First-principles data

compound; symmetry; method; result
tetragonal KBiFe2O5; P4/mmm, no. 123; r²SCAN+U; formation energy -1.64 eV per atom
Ba3FeO5; I4/mcm; r2SCAN; "largest atomic moment 2.82 μB; magnetisation 0.00 T; lead of parallel spins over the best other order -2 meV per magnetic atom"